Calculated properties

With r2SCAN, we obtain for Mo3Ru4Zn (R-3m) a formation enthalpy of 0.10 eV/atom.
With TM, we obtain for LaPtGe (P63/mmc) an electronic DOS in a window of about ±0.2 eV centered on the Fermi energy of 0.941 states/eV per atom.
With PBEsol, we obtain for VRuCoNi (Pmmm) an orbital magnetic moment μL of the most magnetic species of 0.030 μB.
Calculations on NiAs-type IrSn (P63/mmc) (+1.5% biaxial strain in the (11-20) plane) with BEEF-vdW yield an electronic DOS in a window of about ±0.2 eV centered on the Fermi energy of 0.408 states/eV per atom, a mean magnitude of the group velocity on the Fermi surface of 7.415 10⁵ m/s, an energy difference ΔE with respect to the unstrained lattice of 5.544 meV per atom and an avg. in-plane stress (+ = tension) of 2.756 GPa.
Calculations on Co3Ni4RuSi4 (Cc) with r2SCAN (remark: doubtful: the cells may be in different spin or electronic states, so their differences needn't come from the stated change) yield an electronic DOS in a window of about ±0.4 eV centered on the Fermi energy of 0.771 states/eV per atom.
With PBEsol, we obtain for BaCaIn2Rh4 (P2/m) ((001) plane strained biaxially by +2.4%) a volume of 24.3 Å^3/atom.
With rev-vdW-DF2, we obtain for CF2Sc2 (R-3m) (shear strain of +2.25% between the [11-20] and [0001] directions) (remark: doubtful) an electron band mass of 0.66 m_e.
With GAM, we obtain for Au2NiSn (P4/mmm) an elastic stiffness constant C13 of 81.63 GPa, an elastic stiffness constant C33 of 136.1 GPa, an elastic stiffness constant C44 of 54.49 GPa, an isotropic Poisson ratio (VRH) of 0.340, a polycrystalline longitudinal sound velocity of 3.359 km s⁻¹ and a transverse sound velocity vt of the polycrystalline aggregate of 1.656 km s⁻¹.
Calculations on MoCo3Si4 (R3) (+1% biaxial strain in the (0001) plane) with LDA (VWN) yield an electronic DOS in a window of about ±0.2 eV centered on the Fermi energy of 0.753 states/eV per atom.
With r2SCAN, we obtain for AgPdY2 (Fm-3m) a volume of 22.6 Å^3/atom.
Calculations on BiO6PtTl (P312) with r2SCAN yield an electronic DOS in a window of about ±0.2 eV centered on the Fermi energy of 0.148 states/eV per atom.
With PBEsol, we obtain for thallium monotelluride (TlTe) (I4/mcm) (same cell size and shape as TlSe) (remark: without LO-TO splitting) an ω_max(Γ) of 155 1/cm.
With HSE06, we obtain for Ag4Ca5Pd (P4/mmm) (uniaxially strained by +0.5% along [100]) a volume of 25.5 Å^3/atom.
Calculations on Fe7Mo6 (R-3m) with mBEEF yield a net magnetization of 0.79 Bohr magnetons per atom.
Calculations on C6H6In2F2Se4 (P-1) (under an applied pressure of 1 GPa) with HSE06+D3 yield a volume of 15.9 Å^3/atom.
Calculations on Hg2MgSTe2 (I-4m2) ((110) plane strained biaxially by -1%) with r2SCAN+rVV10 yield a computed bandgap energy of 0.53 eV.